Task: estimate the B2GP-PLYP-D3(BJ)//ωB97X-D3(BJ) result for RuO2Br → RuOBr + O (gas phase) (remark: not checked against measurements; a ground state's spin is unsure).
Answer: BDE(0 K) 5.46 eV

Q: What does ωB97M-V//ωB97X-D3(BJ) give for the gas-phase dissociation ZnMe(nPr) → Zn(nPr) + CH3 (remark: not checked against measurements)?
A: The BDE(0 K) is 3.11 eV.

Task: estimate the ωB97M-V//ωB97X-D3(BJ) result for CF3SF5 → SF4CF3 + F (gas phase) (parent molecule: trifluoromethylsulfur pentafluoride) (remark: not checked against measurements).
Answer: BDE(0 K) 4.35 eV

Task: estimate the ωB97M-V//ωB97X-D3(BJ) result for the gas-phase dissociation AsHEt → AsEt + H (remark: not checked against measurements).
Answer: BDE(0 K) 2.91 eV

Task: estimate the B2GP-PLYP-D3(BJ)//ωB97X-D3(BJ) result for FeH2(CO)2 → FeH(CO)2 + H (gas phase) (remark: not checked against measurements; a ground state's spin is unsure; spin-contaminated).
Answer: BDE(0 K) 2.73 eV

Task: estimate the CCSD(T)//ωB97X-D3(BJ) result for ReF5 → ReF4 + F (gas phase) (remark: not checked against measurements).
Answer: BDE(0 K) 3.98 eV

Task: estimate the ωB97M-V//ωB97X-D3(BJ) result for the gas-phase dissociation As(OEt) → As + OEt (remark: not checked against measurements; a structure keeps a stray imaginary mode).
Answer: BDE(0 K) 2.68 eV

Task: estimate the ωB97M-V//ωB97X-D3(BJ) result for the gas-phase dissociation n-C3F7 → CF3CF2CF + F (parent molecule: heptafluoropropyl radical) (remark: not checked against measurements).
Answer: BDE(0 K) 4.73 eV

Q: What does B2GP-PLYP-D3(BJ)//ωB97X-D3(BJ) give for homolytic cleavage of the B–Br bond in gaseous BBr (remark: not checked against measurements)?
A: The BDE(0 K) is 4.27 eV.

Task: estimate the B2GP-PLYP-D3(BJ)//ωB97X-D3(BJ) result for the gas-phase dissociation Te(OH)(OMe) → Te(OH) + OCH3 (remark: not checked against measurements).
Answer: BDE(0 K) 2.36 eV

Task: estimate the r2SCAN-D4//ωB97X-D3(BJ) result for the gas-phase dissociation SiHMe2 → SiHMe + CH3 (remark: not checked against measurements).
Answer: BDE(0 K) 2.87 eV

Q: What does ωB97M-V//ωB97X-D3(BJ) give for the dissociation of gaseous CF2=CH into C2HF and F (parent molecule: 2,2-difluorovinyl radical) (remark: not checked against measurements)?
A: The BDE(0 K) is 2.73 eV.

Q: What does B2GP-PLYP-D3(BJ)//ωB97X-D3(BJ) give for cleavage of the SiH3–OCH2CF3 bond in gas-phase SiH3(OCH2CF3) (remark: not checked against measurements)?
A: The BDE(0 K) is 4.77 eV.

Task: estimate the B2GP-PLYP-D3(BJ)//ωB97X-D3(BJ) result for cleavage of the Rh(NH2)–NH2 bond in gas-phase Rh(NH2)2 (remark: not checked against measurements).
Answer: BDE(0 K) 2.93 eV

Task: estimate the B2GP-PLYP-D3(BJ)//ωB97X-D3(BJ) result for BCl3 → BCl2 + Cl (gas phase) (remark: not checked against measurements).
Answer: BDE(0 K) 5.01 eV

Task: estimate the PBE0-D3(BJ)//ωB97X-D3(BJ) result for WF2Cl4 → WFCl4 + F (gas phase) (remark: not checked against measurements).
Answer: BDE(0 K) 3.86 eV

Task: estimate the CCSD(T)//ωB97X-D3(BJ) result for SiF2ClBr → SiF2Cl + Br (gas phase) (remark: not checked against measurements).
Answer: BDE(0 K) 4.15 eV

Task: estimate the B2GP-PLYP-D3(BJ)//ωB97X-D3(BJ) result for the gas-phase dissociation MoMeF2 → MoMeF + F (remark: not checked against measurements).
Answer: BDE(0 K) 5.44 eV

Task: estimate the r2SCAN-D4//ωB97X-D3(BJ) result for the loss of one Ti atom from Ti(SH) to give SH in the gas phase (remark: not checked against measurements; a ground state's spin is unsure).
Answer: BDE(0 K) 3.91 eV

Task: estimate the r2SCAN-D4//ωB97X-D3(BJ) result for the gas-phase dissociation MoPhCl5 → MoCl5 + Ph (remark: not checked against measurements).
Answer: BDE(0 K) 0.81 eV

Q: What does r2SCAN-D4//ωB97X-D3(BJ) give for the gas-phase dissociation TeHMe → TeH + CH3 (remark: not checked against measurements)?
A: The BDE(0 K) is 2.03 eV.

Q: What does B2GP-PLYP-D3(BJ)//ωB97X-D3(BJ) give for the gas-phase dissociation WCp2H2 → WCp2H + H (remark: not checked against measurements)?
A: The BDE(0 K) is 3.13 eV.

Q: What does ωB97M-V//ωB97X-D3(BJ) give for the gas-phase dissociation YCp2 → YCp + Cp (remark: not checked against measurements; a ground state's spin is unsure)?
A: The BDE(0 K) is 4.10 eV.

Task: estimate the ωB97M-V//ωB97X-D3(BJ) result for the gas-phase dissociation Mo(NMe2)4 → Mo(NMe2)3 + NMe2 (remark: not checked against measurements).
Answer: BDE(0 K) 2.96 eV